{"compound": "α-Al2O3(1-102), hydroxylated with 4.1 singly coordinated (terminal) OH and 4.1 bridging OH per nm²", "system": "ordered monolayer of the silanetriol C12H28O3Si (O-H* + R-Si(OH)3 → O-Si(OH)2R* + H2O, R = dodecyl), areal density 4.11 nm⁻², 1-molecule supercell", "method": "BEEF-vdW on rev-vdW-DF2 geometries", "remark": "this kind of calculation missed its lab check; such changes were mostly too negative; the silanes aren't cross-linked; protons moved, so the layer isn't quite the equation's product", "coating-induced vacuum level shift without band bending [eV]": 1.08}
{"compound": "substitutional N on the O site in amorphous Ga-Zn-O (Ga:Zn = 5:1)", "method": "HISS", "remark": "a learned potential made the glass; not checked against measurements, and a related check on crystals missed", "standard deviation of the (+1/-1) charge transition level over sites [eV]": 0.30, "σ[ε(+1/-1) − EV] over sites [eV]": 0.31}
{"compound": "clean Cu(111)", "system": "B atom (in BCl2; bonded to 2 Cl, and to 3 Cu of the surface) of the adsorbed product of the step BCl3 → BCl2* + Cl*, surface concentration Γ = 1.14 nm⁻²", "method": "r2SCAN on r2SCAN+rVV10 geometries", "remark": "the product may have lower forms", "Bader effective charge of boron in the ground state [e]": 1.06, "Bader atomic charge q(B) in the core-hole final state, hole charge counted [e]": -0.10, "ΔN_Bader of the adsorbate (core-hole state minus ground state, overestimates charge transfer)": 1.31}
{"compound": "tetragonal tungsten disilicide", "space_group": "I4/mmm", "system": "C_i diffusion, direction of maximum diffusivity, which lies in the (001) plane", "method": "PBEsol + harmonic transition-state theory on rescaled r2SCAN geometries and vibrations", "remark": "not checked against measurements; most of the impurity would be trapped at vacancies, so a measured diffusivity would be lower", "log10 of the diffusion coefficient in m²/s at 100 °C": -19.4, "log10 of the diffusion coefficient in m²/s at 400 °C": -13.8, "log10 of the diffusion coefficient in m²/s at 800 °C": -11.1, "effective activation energy of diffusivity, −kB d(ln D)/d(1/T), at 400 °C [eV]": 0.94, "log10 of the diffusion pre-exponential factor D0 (m²/s) at 400 °C": -6.8}
{"compound": "gallium phosphide", "system": "(Va_P–H_i) defect complex, charge -1, Cs symmetry, atom: the defect's H, with 1 Ga as neighbours", "method": "r2SCAN", "largest wavenumber from the one-atom partial Hessian (rest of the lattice frozen) [cm-1]": 1571, "ν̃_E (intermediate-stiffness axis, all other atoms fixed) [cm-1]": 590, "Einstein-oscillator wavenumber ν̃_E for one atom vibrating along its axis of smallest force constant in an otherwise rigid lattice [cm-1]": 510}
{"compound": "Ga vacancy near the Al2SiO5/GaN(0001) interface", "system": "6.1 Å into GaN off interface 1, the Ga polar face (0001) of GaN abutting Al2SiO5, 4 N bonds, Fermi level at the valence-band edge of GaN, Ga referenced to α-Ga", "method": "HISS", "remark": "one site in one model; the defect moves or rebonds away from this site; not converged with the cell's size; a hybrid's energy for a metal is a doubtful reference; not checked against measurements", "E_f (q = +4) [eV]": 4.14, "E_f (q = +3) [eV]": 4.66}
{"compound": "clean TiN(100)", "system": "ordered monolayer of the thiol C8H18S (R-SH → RS* + ½ H2, R = octyl), areal density 3.2 nm⁻², 2-molecule supercell", "method": "rev-vdW-DF2", "remark": "this kind of calculation missed its lab check; such changes were mostly too negative", "WF shift vs. uncoated substrate [eV]": 0.80}
{"compound": "Si monovacancy near the interface between Si4O5N2 and Si(001)", "system": "Si side of interface 1, 1.0 Å in, 1×O + 3×Si bonding", "method": "r2SCAN", "remark": "one site in one model; the same calculation in HSE06 missed its lab check", "+1/0 CTL with respect to the VBM of Si [eV]": 0.17}
{"compound": "amorphous HfO2 on single-layer WS2", "system": "O atom (bonded to 2 Hf at 1.94 to 1.99 Å with an angle of 107°; 2.5 Å from the defect's centre; 1.1 Å into the amorphous HfO2 from the interface) at an O vacancy (charge 0; 3.2 Å into the amorphous HfO2 from the interface) in a stack", "method": "PBEsol ΔSCF on HSE06+D3(BJ) geometries", "remark": "atoms' shifts narrowly missed their lab check; one small model of the interface", "XPS binding-energy shift of O 1s from the same atom's defect-free value [eV]": 0.02, "O 1s binding-energy shift excluding final-state screening, vs. the same atom with no defect [eV]": 0.15, "O 1s chemical shift due to final-state effects, relative to the same atom in the defect-free system [eV]": -0.13}
{"compound": "(101) surface of α-cristobalite SiO2 with a single-silanol density of 4.9 nm⁻²", "system": "etch step (*NH)SiF2(CH3) + HCl(g) → *NH2 + SiClF2(CH3)(g) (HCl breaking the last Si-N back bond), periodic slab with a lateral area of 1.63 nm²", "method": "rev-vdW-DF2//r2SCAN+rVV10", "remark": "not checked against measurements", "pre-reaction adsorption energy (negative = favorable) [eV]": -0.30, "E(separated products) − E(separated reactants) [eV]": 0.00, "reaction energy E_rxn (separated reactants to separated products, best of the sites sampled) [eV]": -0.14, "ΔE_rxn from isolated reactants to adsorbed products (before desorption) [eV]": -0.43, "desorption energy E_des of the volatile product [eV]": 0.44}
{"compound": "the reaction NH* + O* → OH* + N* on Si/Ti-terminated Ti5Si3(0001)", "method": "RPBE//rev-vdW-DF2", "remark": "the program warned about an electronic state; an adsorbed atom has sunk below the surface; a much lower path may exist", "activation barrier from reactants adsorbed at infinite separation [eV]": 2.96}
{"compound": "gas-phase abstraction Ti(CH3CH(CH3)O)4 + CH3 → Ti(CH3CH(CH2)O)(CH3CH(CH3)O)3 + CH4", "method": "ωB97M-V//ωB97X-D3(BJ)", "remark": "this method missed its lab check on transition metals' reaction enthalpies", "ΔH_rxn at 298 K [kJ mol⁻¹]": -9.2, "ΔG_rxn (100 °C, 1 bar) [kJ mol⁻¹]": -9.1, "ΔG_rxn (200 °C, 1 bar) [kJ mol⁻¹]": -9.1, "ΔG_rxn (300 °C, 1 bar) [kJ mol⁻¹]": -9.1, "ΔG_rxn (400 °C, 1 bar) [kJ mol⁻¹]": -9.1}
{"compound": "gaseous Sb(NEtMe)2", "system": "name: bis(ethylmethylamido)antimony", "method": "ωB97M-V//ωB97X-D3(BJ)", "remark": "not checked against measurements", "adiabatic EA [eV]": 1.14}
{"compound": "Mo", "space_group": "Im-3m", "system": "ordered alloy with Cd on 1 of 16 Mo sites, neutral Mo15Cd cell of symmetry Pm-3m, in tension along [100], other stresses relaxed", "method": "r2SCAN", "lateral strain in the [010] direction at 12.5% elongation [%]": -3.7, "lateral strain in the [010] direction at 13.8% elongation [%]": -4.2, "lateral strain in the [010] direction at 15% elongation [%]": -4.7}
{"compound": "amorphous form of InGaZnO4", "system": "In atom (with a share of the trapped electrons; neighbours O at 2.13, 2.20, 2.24, 2.25 and 2.36 Å; nearest metal Ga at 2.97 Å; 2.1 Å from the defect) at an O vacancy with one H 2.4 Å away (charge -1; as H on metal; the missing O was bonded to 3 In and 1 Ga; the metals nearest to the vacant site are Ga at 1.4 Å, In at 1.9 Å, In at 2.1 Å, In at 2.5 Å and Ga at 3.4 Å)", "method": "LAK on r2SCAN geometries", "remark": "such values missed their lab check, which had only other elements; a learned potential made the glass; it may ionize in a larger cell; metals trap two of the electrons, and in HSE06 such forms are almost never as stable as charge +1", "C_Q(¹¹⁵In) [MHz]": 155, "ηQ": 0.74}
{"compound": "clean W(110) surface after uptake of 14.2 Br atoms/nm²", "system": "reaction Br(g) → Br(surface), lateral cell area of 0.85 nm²", "method": "r2SCAN+rVV10", "remark": "this method missed its lab check; a rebuilt layer, which a real surface needn't reach", "average reaction energy from zero to this coverage [eV]": -2.83}
{"compound": "reaction [Cr(H3SiO4)(H2O)5]²⁺ + H3SiO4⁻ ⇌ [Cr(H3SiO4)2(H2O)4]⁺ + H2O in aqueous solution", "system": "ligand, in any protonation state: silicate", "method": "r2SCAN-D4/SMD//B3LYP-D4 with no outer waters", "remark": "the same calculation in ωB97M-V/SMD missed its lab check; the method's mean absolute error on like measurements is 10.1 log units", "common logarithm of the equilibrium binding constant at 25 °C": 18.9}
{"compound": "hexagonal La2O3", "space_group": "P-3m1", "system": "Sb on La's site, net spin 0 μB at charge 0 and 1 μB at charge -1", "method": "DD-r2SCAN", "remark": "one charge is never the lowest (negative U); such values missed their lab check", "vertical defect-to-conduction-band transition energy, initial charge -1 [eV]": 3.10}
{"compound": "gaseous Fe(iPr-amd)2", "system": "name: bis(N,N'-diisopropylacetamidinato)iron", "method": "binary-encounter-Bethe (BEB) theory on Hartree-Fock orbitals with an ωB97M-V threshold", "remark": "not checked against measurements", "electron-impact ionization rate constant (Maxwellian EEDF, Te = 2 eV) [m³/s]": 1.3e-15, "electron-impact ionization rate constant (Maxwellian EEDF, Te = 3 eV) [m³/s]": 9.3e-15, "electron-impact ionization rate constant (Maxwellian EEDF, Te = 5 eV) [m³/s]": 6e-14, "electron-impact ionization rate constant (Maxwellian EEDF, Te = 10 eV) [m³/s]": 3.3e-13}
{"compound": "beta-gallium oxide", "space_group": "C2/m", "system": "(Ca_Ga–Zr_Ga) defect complex, charge +1, spin 1/2, on the Ga site with 6 O at a mean 2.00 Å and the Ga site with 6 O at a mean 2.00 Å, about C1 symmetry, nucleus: Ga with 6 O at 1.93 to 2.07 Å, 2.07 Å from the atom with the most spin", "method": "DD-PBE0 on HSE06 geometries", "remark": "the isotropic part lacks core polarization", "Fermi contact term for ⁶⁹Ga [MHz]": -43.3, "axial hyperfine coupling constant b of ⁶⁹Ga (with A∥ = a + 2b) [MHz]": -0.60}
{"compound": "reaction Ru(C6H6)(tmm)* → Ru(cyclo[CCHCHCHCHCH])(tmm)* + H* on Ru(0001) precovered with 3.1 tmm per nm²", "system": "1.59 nm² cell, tmm: trimethylenemethane", "method": "optB88-vdW//rev-vdW-DF2", "remark": "the same calculation in rev-vdW-DF2 missed its lab check on clean surfaces' barriers; the barrier may be too high, as the path starts above the reactants' lowest state", "activation energy (Ea) relative to the adsorbed reactant state [eV]": 2.02, "ETS − E(gas-phase reactant) [eV]": 1.30}
{"compound": "gaseous SbCl2(NiPr2)⁺", "system": "doublet, cation of: dichloro(diisopropylamido)antimony", "method": "ωB97X-D3(BJ)", "remark": "the ion is at best metastable", "Hirshfeld partial charge on antimony [e]": 0.60, "Hirshfeld charge on each Cl atom [e]": -0.09, "ligand charge (Hirshfeld), diisopropylamido [e]": 0.57, "Hirshfeld spin population on the Sb atom": 0.01, "Hirshfeld spin density on each chlorine atom": 0.01, "NiPr2 ligand Hirshfeld spin population": 0.96}
{"compound": "WSe2 stack of 6 layers with layer stacking AbA BcB CaC AbA CaC BcB, sites lettered from the bottom", "system": "registry given bottom first, anions in caps", "method": "rev-vdW-DF2", "remark": "not checked against measurements", "valence band edge referenced to the upper vacuum level [eV]": -5.010, "CBM energy referenced to the top-surface vacuum level [eV]": -3.995}
{"compound": "clean Ir(111)", "system": "band of the antisymmetric C-H stretch of CH2 bonded to C and Ir (one mode per cell) at the reacting site after the step Ru(EtCp)2 → C14H17Ru* + H* (Ru(EtCp)2 dissociates at a C-H bond of an ethyl's CH3), lateral cell size 1.0 nm²", "method": "r2SCAN+rVV10", "remark": "the product may have lower forms", "avg. bond length (stretching bonds) [Å]": 1.097, "Cartesian force constant of the bonded pair projected onto the bond axis [eV/Å²]": 29.0}
{"compound": "amorphous In-Zn mixed oxide with a molar In-to-Zn ratio of 5:1", "system": "O atom (neighbours In at 2.09 Å (which has 6 O), In at 2.11 Å (6 O), In at 2.19 Å (5 O); 3.45 Å from the defect) at an O vacancy (charge 0; the missing O was bonded to 4 In; nearest metals In at 2.1 Å, In at 2.2 Å, In at 2.6 Å, In at 2.7 Å and Zn at 3.3 Å)", "method": "LAK with a full core hole on r2SCAN geometries", "remark": "such values missed their lab check; a learned potential made the glass; the structure isn't a minimum in HSE06", "oxygen K-edge absorption threshold shift ΔE relative to the same atom in the absence of the defect [eV]": -0.29, "ΔE_centroid (O K-edge XAS, relative to the same atom without the defect) [eV]": 0.35}
{"compound": "intermediate in the aqueous oxidation of the Si-Si bond of SiH2F-SiH3 (a cluster model of silicon) by H2O2 with NH3", "system": "3 further explicit waters, etchant at 1 mol/L, its parts already together, multistep oxidation; at this point: adduct", "method": "ωB97M-V/SMD//B3LYP-D4", "bond order (Wiberg) of the Si–Si linkage to the departing fragment": 0.92, "partial charge on the central Si from IAO population analysis [e]": 0.93, "q_IAO(leaving Si) [e]": 0.29, "Wiberg bond index of the newly formed Si–O bond": 0.44}
{"compound": "cubic carbon", "space_group": "Fd-3m", "system": "O_C at the (111) intrinsic stacking fault, in the q = 0 charge state", "method": "r2SCAN (VASP)", "remark": "not checked against measurements", "E_seg at the site nearest the fault plane, negative for binding [eV]": -1.045, "Δγ per 1% of sites (dilute random solution estimate) [mJ/m²]": -100.8}
{"compound": "a free-standing (001) film of 6 cation layers cut from monoclinic (P21/c) Hf0.5Zr0.5O2", "system": "Hf and Zr in alternate planes, 2×1 cell, bare, doped with 1 Be for Hf and 1 O vacancy per 53 Å² cell, dopants in the outermost cation layer at the face with the lower vacuum level before doping", "method": "r2SCAN+rVV10", "remark": "not checked against measurements; the k-mesh can miss a band edge", "IE on the side of the slab with the higher vacuum level before doping [eV]": 7.73, "ionisation energy at the face with the lower vacuum level before doping [eV]": 7.02, "electron affinity on the side that had the higher vacuum level in the undoped film [eV]": 3.73, "EA at the face with the lower vacuum level prior to doping [eV]": 3.03, "theoretical band gap Eg (counting any surface states) [eV]": 4.0}
{"compound": "rutile-type TiO2 with 2 substitutional Ga on the Ti sublattice and 1 vacancy on the O sublattice per 8-formula-unit cell", "system": "most stable configuration found, (101)-oriented film pseudomorphic on MoO2, P1 symmetry, axes of the ideal rutile cell", "method": "r2SCAN+rVV10", "remark": "not checked against measurements; for one orientation of the dopants; the film keeps a shear from its dopants' order; undoped rutile TiO2 comes out much too soft; includes local shifts around the defects", "ionic polarization calculated from formal charges [μC/cm²]": 13.7}
{"compound": "single Y impurity in carbon-doped silicon oxide (SiCOH) with 25% CH2 bridging", "system": "total cell charge 0, mean over cells of the lowest-energy site", "method": "HSE06 on r2SCAN geometries", "remark": "not checked against measurements; the glass is a bond-switching model", "solution energy relative to a free Y atom [eV]": -2.77}
{"compound": "rock salt Al0.67Sc0.33N with As on 2.08% of the anion sites", "system": "relaxed lattice parameters and positions (zero stress), one Al32Sc16N47As SQS, no configurational averaging", "method": "r2SCAN", "remark": "the same calculation in r2SCAN+rVV10 missed its lab check", "total energy difference with respect to the wurtzite phase [meV per formula unit]": 206.4}
{"compound": "near-interface C dangling bond with three Si neighbours in SiO2 on the polar 4H-SiC surfaces", "system": "0.8 Å into the 4H-SiC from interface 2, the C face, (000-1), of 4H-SiC against SiO2, total charge 0, reaction: C-H + NH3 → C-NH2 + H2", "method": "r2SCAN+rVV10", "remark": "one path at one site in one model; not checked against measurements", "reactant-state energy measured from the neutral passivated site and a gas-phase NH3 molecule at infinite separation [eV]": -0.12, "transition-state energy relative to the isolated neutral passivated site and gas-phase NH3 [eV]": 4.65, "energy of the final state with respect to the neutral passivated site alone and a free NH3 molecule [eV]": 1.56}